| Crystal | Symmetry | System | Theory | Result |
|---|---|---|---|---|
| TiNbAlC | P-3m1 | - | PBE | density of states within about 0.2 eV of the Fermi level 0.305 states/eV per atom |
| NbWSe2Te2 | P3m1 | +3.6% uniaxial strain along [1-100] | rev-vdW-DF2 | density of states within about 0.2 eV of the Fermi level 0.568 states/eV per atom; energy relative to the unstrained cell 11.02 meV/atom; uniaxial stress, positive in tension 4.234 GPa |